Calculated properties

Compound & System & Functional & Remark & Result \\
\hline
RuCpEt(CO)2 adsorbed on dried amorphous SiO2, with strained, exposed Si and 1.4 free OH per nm² & associative (non-dissociative) adsorption at 0.69 nm⁻² & RPBE-D3//r2SCAN+rVV10 & the same calculation in r2SCAN+rVV10 missed its lab check; one small patch, and a learned potential made the glass; the surface is metastable, as it has a lower form & adsorption energy (negative if bound) -0.85 eV \\
B4 ZnO & zinc vacancy defect paired with a substitutional gallium impurity at the zinc site, charge state 0, total spin 1/2, approximate point group C1 & r2SCAN on HSE06 geometries & - & net spin on all the Ga atoms 0.00 electrons; net spin on all the O atoms 0.92 electrons; net spin on all the Zn atoms 0.09 electrons \\
H/Si(001)-(2×1) with unrebonded SB-type steps & reaction SiCl4(g) + H* → SiCl3* + HCl(g) (exchange with a surface group; the two bonds swap partners) at a surface Si atom at a step's edge, 4.73 nm² supercell & transition-state theory on r2SCAN+rVV10 & not checked against measurements & log10 of the rate constant of crossing the barrier in s⁻¹ (from the adsorbed state, 800 °C) 0.8 \\
cubic diamond (C) & substitutional nitrogen, charge 0, spin 1/2, about C3v symmetry, nucleus: C with 4 C at 1.54 to 1.55 Å, 2.52 Å from the atom with the most spin, mean of 6 alike & HSE06 & - & principal ¹³C hyperfine value (smallest in size) 8.00 MHz; principal ¹³C hyperfine value (middle in size) 8.52 MHz; principal ¹³C hyperfine value (largest in size) 11.8 MHz; core-polarization part of the isotropic ¹³C hyperfine coupling -0.80 MHz \\